Calculated properties

[HSEsol] Pd3Cu2(001) (space group P4/mmm, no. 123), film thickness 9.0 Å (remark: doubtful): DOS within ~0.2 eV of EF = 0.365 states/eV per atom
[DFT-r2SCAN] MgTiTa(110) (space group P4/nmm, no. 129), film thickness 4.6 Å: DOS within ~0.2 eV of EF = 1.545 states/eV per atom